DFT results

- clean TiO$_{2}$(110) (rutile), reaction Ti* + SiBr4(g) → [1 Si in Ti's place]* + TiBr4(g) at a top Ti atom (originally bonded to 5 O), surface unit cell of 1.15 nm²: r2SCAN+rVV10 (remark: not checked against measurements; sensitive to the slab's thickness) conversion reaction energy -0.48 eV